According to DFT (PBE), Zn3Cd3S2Se2Te2 (Pc) (2 + 2 superlattice) has a formation energy of -0.58 eV per atom.
In experiments on MgZn2 (ε), the formation enthalpy is -32.7 kJ/mol. According to vdW-DF2, C15 MgZn2 (remark: doubtful: it includes the strain energy of another functional's geometry) has a formation energy of -0.14 eV per atom.